Compound & Space group & Functional & Formation energy [eV per atom] \\
\hline
orthorhombic IrNiZr & Imma, orthorhombic & DFT (r2SCAN) & -0.7 \\